Computed values

Q: What does optB88-vdW give for F6NaRb2Rh (Fm-3m, #225)?
A: The lowest Γ-point phonon frequency excluding acoustic modes (imaginary reported as negative) is 37.02 cm^-1.

Task: estimate the r2SCAN meta-GGA result for Cd<sub>4</sub>SnSe<sub>5</sub> (I4/mmm, #139) (uniaxial strain ∥ [110]: +1%).
Answer: lowest Γ-point phonon frequency excluding acoustic modes (imaginary reported as negative) 32.03 cm^-1

Task: estimate the PET-OMat-S (machine-learned potential) result for chalcopyrite AgAlSe<sub>2</sub> (uniaxial strain ∥ [001]: -1%).
Answer: lowest Γ-point phonon frequency excluding acoustic modes (imaginary reported as negative) 27.11 cm^-1

Task: estimate the PET-OMat-S (machine-learned potential) result for Zr<sub>2</sub>HfGa<sub>5</sub> (I4mm, #107).
Answer: lowest Γ-point phonon frequency excluding acoustic modes (imaginary reported as negative) 61.04 cm^-1

Q: What does DFT (PBEsol) give for rock-salt MgSe (Fm-3m, #225) ((110)-plane biaxial strain: +4.5%)?
A: The lowest Γ-point phonon frequency excluding acoustic modes (imaginary reported as negative) is 102.2 cm^-1, the average high-frequency dielectric constant is 6.843 and the static refractive index n(0) averaged over directions is 2.616.
Experiment gives unstrained MgSe (halite type, Fm-3m) a refractive index of 2.48 (at 589 nm). Experiment gives unstrained MgSe (rock-salt, Fm-3m) an electronic permittivity of 5.95.

Q: What does DFT (PBEsol) give for TiV2Ru (F-43m) (at 9 GPa)?
A: The lowest Γ-point phonon frequency excluding acoustic modes (imaginary reported as negative) is 238.2 cm^-1.

Task: estimate the rigid-ion Morse (force field) result for SrZn<sub>2</sub>O<sub>3</sub> (Immm, #71).
Answer: lowest Γ-point phonon frequency excluding acoustic modes (imaginary reported as negative) 99.02 cm^-1

Task: estimate the EAM (force field) result for Mo<sub>3</sub>Co (Pm-3n, #223) (at the lattice parameters of Mo<sub>3</sub>Al).
Answer: lowest Γ-point phonon frequency excluding acoustic modes (imaginary reported as negative) 132.1 cm^-1